compound & system & functional & remark & impurity segregation energy at the most favourable site with respect to a substitutional lattice site in bulk TiSi$_{2}$ (negative = exothermic) [eV] \\
\hline
W substituting for Si at the (113) twin boundary in C54 TiSi2 & one solute atom per 0.72 nm², with a the shortest axis and c the longest & DFT-PBEsol & not checked against measurements & -1.77 \\